At the r2SCAN level, La₇Ag (space group Fm3̄m) shows a field gradient Vzz (Ag) of 0.00 ×10²¹ V/m².